{"compound": "Cd6ZnSTe6", "space_group": "Cm", "system": "+0.5% biaxial strain in the (100) plane", "method": "PET-OMat-S+D3(BJ) (machine-learned potential)", "V/N [A^3/atom]": 32.3}
{"compound": "monoclinic GeSi5W3", "space_group": "Cm", "method": "PET-OMAD-S (machine-learned potential)", "lowest q = 0 optical phonon frequency ν_opt (minus sign if imaginary) [1/cm]": 117.8}
{"compound": "L12 Ag3Au", "space_group": "Pm-3m", "system": "lattice parameters set to Ag3In values", "method": "BLYP", "density of states within about 0.2 eV of the Fermi energy [states/eV per atom]": 0.290}
{"compound": "tetragonal BiGeSbSe4", "space_group": "I-4m2", "system": "under 3 GPa pressure", "method": "r2SCAN", "V/N [A^3/atom]": 25.7}